Simulation summary

compound & symmetry & system & theory & remark & isotropic component of the ¹⁷⁷Hf hyperfine tensor [MHz] & ¹⁷⁷Hf anisotropic hyperfine parameter b (A∥ = a + 2b) [MHz] \\
\hline
monoclinic HfO2 & P21/c & N on O's site next to Sn on Hf's site, charge 0, spin 1/2, on the O site with 3 Hf at a mean 2.08 Å, about C1 symmetry, nucleus: Hf with 6 O at 2.04 to 2.25 Å and 1 N at 2.19 Å, 2.19 Å from the atom with the most spin & r2SCAN on HSE06 geometries & this charge is never the stable one; the isotropic part lacks core polarization & -24.6 & -0.81 \\
HfZrO4 & Pc & S on O's site, polar orthorhombic phase, Hf and Zr in alternate (001) planes, charge +3, spin 1/2, on the O site with 2 Hf and 1 Zr at a mean 2.11 Å, about C1 symmetry, nucleus: Hf with 7 O at 2.06 to 2.35 Å and 1 S at 2.97 Å, 2.97 Å from the atom with the most spin & r2SCAN on HSE06 geometries & this charge is never the stable one; the isotropic part lacks core polarization & 9.22 & 1.22 \\